Crystal	Space group	System	Functional	Remark	Ionization potential [eV]	observed
indium phosphide	-	(110) face, 10.4 Å film	PBE	-	5.18	ionisation energy = 5.69 eV ((110) face, photothreshold)
B1 lead selenide	-	(110) face, 8.6 Å film	r²SCAN	-	4.81	-
Bi2Sb2S3Te3	-	V_Te^0 (site 1 of 3) in a sheet, 20-atom cell	HSE06@PBE	doubtful	5.79	-
alpha-tin monoxide	-	freestanding sheet, 1 layer	PBE+D3(BJ)	-	5.41	SnO (P4/nmm): ionisation energy = 4.65 eV (film, p-type, measured in air, photoelectron spectroscopy in air)
In4As3Sb	P3m1	(11-20) face, 8.9 Å film	PBE	-	4.96	-
Sb4SeS5	Cm	freestanding sheet, 1 layer	PBE+D3(BJ)	doubtful	5.56	-
antimony tribromide	R-3	freestanding sheet, 1 layer	PBE+D3(BJ)	-	6.68	-
cesium dichloroiodide	R-3m	(10-10) face, 3.6 Å film	r²SCAN	-	6.86	-